First-principles data

| Compound | Space group | System | Functional | Result |
|---|---|---|---|---|
| ordered In0.5Ga0.5As | P3m1 | - | GGA-PBEsol | D_calc 5.453 g cm⁻³; average nearest-neighbour interatomic distance 2.503 Å; average distance from In to its 4 nearest neighbors 2.600 Å; average distance from Ga to its 4 nearest neighbors 2.498 Å |
| BaSr2Hf3O9 | P4/mmm | neutral V(Sr) defect, 30-atom cell, chemical potentials of the pure elements | PET-OMat-S (machine-learned potential) | defect formation enthalpy ΔHf 8.0 eV |